DFT results

Task: estimate the r²SCAN result for O-site H (H_O) in an amorphous InGaZnO₄ model cooled at 3 K/ps (charge +1, with H bonded to In at 1.95 Å, In at 2.02 Å, and 2.57 Å from the nearest O) (remark: a learned potential made the glass; this method's wavenumbers just missed their lab check).
Answer: top harmonic frequency among the H vibrations 1343 cm⁻¹ and Q_B(H) -0.50 e